HSE06 on r2SCAN geometries gives an O atom (bonded to 1 In, 1 Ga and 2 Zn; 3.35 Å from the defect) at an O vacancy (charge +2; the missing O was bonded to 1 Ga and 2 Zn; nearest metals Zn at 2.2 Å, Ga at 2.5 Å, Zn at 2.8 Å, Ga at 3.1 Å and Ga at 3.5 Å) in amorphous InGaZnO4 (remark: such values missed their lab check; a learned potential made the glass) a ¹⁷O C_Q of 4.85 MHz.